r2SCAN+rVV10 run on otherwise clean Si(001)-2×1, strained by +1.5% in its plane, reaction H* + H* → H2(g) (recombinative desorption) at neighbouring atoms of two dimers in one row (Si-H and Si-H), 2.44 nm² cell (remark: a bare dimer is flat rather than buckled in some state; on this stretched face a flat dimer may be lower) finished: R(H-H) in the transition-state geometry, new bond = 0.83 Å, R(Si-H) in the transition-state geometry, shorter of the two bonds broken = 2.16 Å, transition-state interatomic distance of the Si–H bond broken in the reaction, larger of two values = 2.17 Å, lower bound on the imaginary frequency of the transition state = 284 cm^-1
r2SCAN+rVV10 run on H-terminated Si(111), reaction H* + H* → H2(g) (recombinative desorption) at two neighbouring top atoms (Ge-H and Ge-H), 1.15 nm² cell finished: R(H-H) in the transition-state geometry, new bond = 0.82 Å, R(Ge-H) in the transition-state geometry, shorter of the two bonds broken = 2.19 Å, transition-state interatomic distance of the Ge–H bond broken in the reaction, larger of two values = 2.20 Å, lower bound on the imaginary frequency of the transition state = 415 cm^-1